Formula  Space group  System  Functional  Result  measured
Al2Co6Gd3  #229  -  PBE+U  lattice constant a 8.950 Å  -
ZrHf2S6  #164  -0.75% strain applied along the [1-100] axis  PBE+D3(BJ)  lattice constant a 3.597 Å; lattice parameter c 17.27 Å; mass per unit volume 5.471 g/cc; mean distance to the closest neighbouring atom 2.540 Å; minimum first-shell coordination distance d_min of S 2.536 Å; longest S bond length in the first coordination shell 2.553 Å  -
ZrTi3O8  C222  -  DFT-PBE  lattice constant a 5.449 Å; cell parameter along the b axis 10.01 Å; lattice parameter c 5.456 Å; mass per unit volume 4.051 g/cc; mean distance to the closest neighbouring atom 1.957 Å; minimum first-shell coordination distance d_min of Ti 1.929 Å  -
beta-silicon nitride  #176  -0.75% strain applied along the [0001] axis  DFT-PBEsol  lattice constant a 7.638 Å; lattice parameter c 2.889 Å; mass per unit volume 3.192 g/cc; mean distance to the closest neighbouring atom 1.734 Å; minimum first-shell coordination distance d_min of Si 1.734 Å; longest Si bond length in the first coordination shell 1.741 Å  unstrained Si3N4 (P63/m): density = 3.2 g/cm³ (ceramic, hot-pressed, >95% Si3N4); unstrained Si3N4 (β, P63/m): a = 7.595 Å
ZrBa2Te4  #139  -2.4% equibiaxial strain in (001)  DFT-PBEsol  lattice constant a 5.372 Å; lattice parameter c 17.56 Å; mass per unit volume 5.742 g/cc; mean distance to the closest neighbouring atom 2.952 Å; minimum first-shell coordination distance d_min of Zr 2.686 Å; longest Zr bond length in the first coordination shell 2.937 Å  -
In2PAs  #8  -  DFT-PBEsol  lattice constant a 21.98 Å; cell parameter along the b axis 4.234 Å; lattice parameter c 7.325 Å; mass per unit volume 5.199 g/cc; mean distance to the closest neighbouring atom 2.569 Å; ∠(a, c) of the conventional cell 109.4 deg  -
AlIn3As4  #8  -2% strain applied along the [100] axis  DFT-PBE  lattice constant a 13.92 Å; cell parameter along the b axis 4.298 Å; lattice parameter c 7.460 Å; mass per unit volume 5.064 g/cc; mean distance to the closest neighbouring atom 2.564 Å; minimum first-shell coordination distance d_min of In 2.635 Å  -
GeSi9  #8  at a pressure of 6 GPa  DFT-PBEsol  lattice constant a 12.56 Å; cell parameter along the b axis 3.795 Å; lattice parameter c 9.275 Å; mass per unit volume 2.810 g/cc; mean distance to the closest neighbouring atom 2.313 Å; minimum first-shell coordination distance d_min of Si 2.307 Å  -
Ni2SO6  #136  -  PBE+U  lattice constant a 4.469 Å; lattice parameter c 8.504 Å  -
Nb2TiHf3N6  #12  +3% strain applied along the [001] axis  DFT-r2SCAN  lattice constant a 13.70 Å; cell parameter along the b axis 3.110 Å; lattice parameter c 6.475 Å; mass per unit volume 10.61 g/cc; mean distance to the closest neighbouring atom 2.186 Å; minimum first-shell coordination distance d_min of Hf 2.163 Å  -
geikielite (magnesium titanate)  -  -  DFT-PBEsol  lattice constant a 5.052 Å; lattice parameter c 13.87 Å; mass per unit volume 3.906 g/cc; mean distance to the closest neighbouring atom 1.900 Å; minimum first-shell coordination distance d_min of Ti 1.863 Å; longest Ti bond length in the first coordination shell 2.095 Å  a = 5.054, c = 13.898 Å (geikielite, ilmenite type, 299 K, X-ray diffraction), density = 4.05 g/cm³ (geikielite, natural mineral, specific gravity)
SnSi2Ge3  #156  -  DFT (LDA)  lattice constant a 4.017 Å; lattice parameter c 9.863 Å; mass per unit volume 4.732 g/cc; mean distance to the closest neighbouring atom 2.412 Å; minimum first-shell coordination distance d_min of Ge 2.364 Å; longest Ge bond length in the first coordination shell 2.615 Å  -
Al3InSb4  #6  at a pressure of 0.5 GPa  DFT-PBEsol  lattice constant a 7.236 Å; cell parameter along the b axis 4.395 Å; lattice parameter c 7.607 Å; mass per unit volume 4.687 g/cc; mean distance to the closest neighbouring atom 2.674 Å; mean distance d_avg of the 4 nearest atoms from the Sb site 2.699 Å  -
Nb2Zr2HfN5  #8  -  DFT-PBEsol  lattice constant a 10.49 Å; cell parameter along the b axis 3.156 Å; lattice parameter c 7.793 Å; mass per unit volume 9.141 g/cc; mean distance to the closest neighbouring atom 2.191 Å; ∠(a, c) of the conventional cell 119.7 deg  -
zinc germanium nitride (ZnGeN2)  #160  +0.8% equibiaxial strain in (0001)  DFT (LDA)  lattice constant a 3.182 Å; lattice parameter c 15.53 Å; mass per unit volume 6.071 g/cc; mean distance to the closest neighbouring atom 1.865 Å; minimum first-shell coordination distance d_min of Ge 1.773 Å; longest Ge bond length in the first coordination shell 1.965 Å  -
CaCu5-type Co5La  -  -  DFT-PBEsol  lattice constant a 4.927 Å; lattice parameter c 3.925 Å; mass per unit volume 8.727 g/cc; mean distance to the closest neighbouring atom 2.494 Å; minimum first-shell coordination distance d_min of Co 2.424 Å; longest Co bond length in the first coordination shell 2.463 Å  a = 5.105, c = 3.966 Å, density = 8 g/cm³ (CaCu5 type)